Fe2ScSmSi2 (space group P4/nmm) / r²SCAN (remark: 4f levels left out) / calculated band-gap energy: 0.00 eV
Ni2Hf3Si3 (space group Cmcm) / r²SCAN / total magnetic moment per atom: 0.00 μ_B/atom
La2Zn2BN3 (space group C2/m) / r²SCAN / mean atomic volume: 16.2 Å3/atom
Ca2NiSi3 (space group Fmmm), (111) surface, no spin / r²SCAN / specific surface energy: 1.05 J m-2
Hf8CrB18 (space group R-3m) / r²SCAN / mean atomic volume: 9.7 Å3/atom
Ca3SiSe5 (space group Pmn2_1) / r²SCAN / formation energy per atom: -1.65 eV/atom
CoSbO4 (space group P2/c) / r2SCAN+U (remark: not an altermagnet) / current spin polarization P (maximized over direction): 0.00 % / maximal altermagnetic spin-splitting energy: 0.00 eV / avg. altermagnetic splitting ΔE_avg: 0.000 eV
Cu4SO4Se (space group P4/n) / r2SCAN+rVV10 / formation energy per atom: -0.72 eV/atom
MoGa2As4 (space group P-6m2) / HSE / calculated smallest valence-to-conduction band separation at the same k-point: 0.81 eV
TiSbO2 (space group Pm) / r2SCAN+U+rVV10 / total magnetic moment per atom: 0.00 μ_B/atom
In4As2Se3 (space group C2) / r2SCAN+rVV10 / mean atomic volume: 28.5 Å3/atom
NiHgSe2 (space group C2/m) / r2SCAN+rVV10 / crystal density: 8.21 g/cm³ / energy above the convex hull of competing phases: 45 meV/atom / atomization energy per atom: 3.05 eV/atom / D(EF): 0.20 per eV per atom
CoInSn2 (space group I4/mmm) / r²SCAN / crystal density: 7.84 g/cm³ / energy above the convex hull of competing phases: 70 meV/atom / atomization energy per atom: 3.35 eV/atom / D(EF): 0.41 per eV per atom
VBi2Te5 (space group P-1) / r2SCAN+rVV10 / formation energy per atom: -0.32 eV/atom
V3Te2Se (space group Pbcm) / r2SCAN+rVV10 / total magnetic moment per atom: 0.00 μ_B/atom
beta-B2O3 (space group Cmc21), compare: structure / RPBE against the same structure / RPBE energy relative to the lower-energy structure reported for its trial: 85 meV/atom